Calculated properties

bond-breaking step MoOCl4* → MoCl4* + O* on chlorine-precovered molybdenum (110), 5.3 Cl nm⁻², 1.12 nm² of surface per periodic cell by optB88-vdW//rev-vdW-DF2 (remark: the same calculation in rev-vdW-DF2 missed its lab check on clean surfaces' barriers; the saddle has no imaginary mode on a rigid slab; the layer rearranges into a higher form than its reference, and a lower one may exist; the barrier may be too low, as DFT didn't follow the whole path) -> energy of the transition state relative to the gas-phase reactant -4.03 eV, energy of the transition state less that on the clean surface, both relative to the gas 1.83 eV
decomposition of surface-bound SiH2F2 to surface-bound SiH2F and fluorine adatom on Ru(0001) by r2SCAN+rVV10//rev-vdW-DF2 (remark: the same calculation in rev-vdW-DF2 missed its lab check; the path may rise further; it probably has a faster way to split; only an estimate, as no saddle converged; a reactant or product has no intact minimum) -> energy of the transition state relative to the gas-phase reactant -0.28 eV
the reaction Rh(acac)(cod)* → Rh(cyclo[CH2CH2CHCHCH2CHCHCH])(acac)* + H* on Rh(111) precovered with 5.1 H per nm², 1.57 nm² cell, acac: acetylacetonate, cod: 1,5-cyclooctadiene by optB88-vdW//rev-vdW-DF2 (remark: the same calculation in rev-vdW-DF2 missed its lab check on clean surfaces' barriers; any barrier to entering the layer is left out) -> energy of the transition state relative to the gas-phase reactant -1.65 eV
reaction TiCpCl3* → Ti(cyclo[CCHCHCHCH])Cl3* + H* on Si-terminated C54-TiSi2(111) precovered with 8.8 Cl per nm², 1.36 nm² of surface per periodic cell by RPBE//rev-vdW-DF2 (remark: the barrier may be too high, as the path starts above the reactants' lowest state; the surface itself rearranges; counts from the reactant's rearranged layer; the top may be too high, as its layer is in a higher form than the reactant's; the search may have missed a lower arrangement of the layer; may include a further rebuilding of the surface) -> energy of the transition state relative to the gas-phase reactant 3.88 eV, energy of the transition state less that on the clean surface, both relative to the gas 2.16 eV
SiFI3(ads) → SiI3(ads) + F(ads) on Si-terminated tetragonal MoSi2(112) by RPBE//rev-vdW-DF2 (remark: the path may rise further; a lower path, on which other bonds change too, may exist; the barrier may be far too high, as the path may not begin at the reactant's lowest pose; only an estimate, as no saddle converged) -> energy of the transition state relative to the gas-phase reactant 1.15 eV
the reaction CH3Cl* → CH3* + Cl* on Sc/Si-terminated ScSi(010) (axes c < a < b) by optB88-vdW//rev-vdW-DF2 (remark: the same calculation in rev-vdW-DF2 missed its lab check) -> energy of the transition state relative to the gas-phase reactant -0.59 eV
the reaction Al(iPr-amd)(CH3)2* → Al(iPr-amd)(CH3)* + CH3* on Al/Co-terminated CoAl(110), iPr-amd: N,N'-diisopropylacetamidinate by RPBE//rev-vdW-DF2 -> energy of the transition state relative to the gas-phase reactant 1.34 eV
the reaction Ir(EtCp)(cod)* → Ir(cyclo[CCH2CH2CHCHCH2CH2CH])(EtCp)* + H* on Ir(111), cod: 1,5-cyclooctadiene by RPBE//rev-vdW-DF2 -> energy of the transition state relative to the gas-phase reactant 1.32 eV
the reaction Al(C2H5)3* → Al(C2H5)2* + C2H5* on Al-terminated θ-CuAl2(001) precovered with 1.1 acac per nm², 1.83 nm² cell, acac: acetylacetonate by optB88-vdW//rev-vdW-DF2 (remark: the same calculation in rev-vdW-DF2 missed its lab check on clean surfaces' barriers) -> energy of the transition state relative to the gas-phase reactant -1.30 eV
the reaction AlH(CH3)2* → Al(CH3)2* + H* on Al/Ni-terminated NiAl(110) precovered with 8.5 CO per nm², 0.94 nm² cell by r2SCAN+rVV10//rev-vdW-DF2 (remark: the same calculation in rev-vdW-DF2 missed its lab check on clean surfaces' barriers; any barrier to entering the layer is left out) -> energy of the transition state relative to the gas-phase reactant -0.79 eV